Calculated properties

Crystal, Case, Method, Remark, Si-Si distance (bond to the leaving group) [Å]
first intermediate in the aqueous oxidation of the Si-Si bond of SiH2(OH)-Si(SiH3)3 (a cluster model of silicon) by H2O2, "3 further explicit waters, etchant at 1 mol/L, multistep oxidation; at this point: adduct", B3LYP-D4/C-PCM, a structure keeps a stray imaginary mode, 2.373